Computed values

Cd2Zr2Zn (space group I4/mmm); HSE; computed band gap 0.00 eV
HfPd2P2 (space group P-3m1); M11-L; density of states within about 0.2 eV of the Fermi level 0.644 states/eV per atom
Y4S3O4 (space group Amm2); SCAN+rVV10; volume 16.7 Å³ per atom
In2Al2GaN4As (space group Imm2); GGA-PBEsol; bulk modulus 132 GPa
Sr5Mg (space group P4/mmm); MS1 (remark: doubtful: it includes the strain energy of another functional's geometry); energy of formation 0.00 eV per atom
RbNaAuSb (space group Ama2); PET-OMAD-S (machine-learned potential); shear modulus (Hill average) 5.79 GPa; Young's modulus (Hill average) 15.73 GPa; Poisson's ratio (Hill average) 0.358; longitudinal speed of sound in a polycrystal 2.151 km/s; transverse speed of sound in a polycrystal 1.010 km/s; elastic Debye temperature 107.5 K
NbVFe (space group Imma), +2.4% equibiaxial strain in (010); r²SCAN (remark: doubtful; without LO-TO splitting); top optical phonon 381 cm⁻¹
ZnGeTe2 (space group P3m1); r2SCAN+rVV10; hole mass (harmonic mean over directions) 0.448 m_e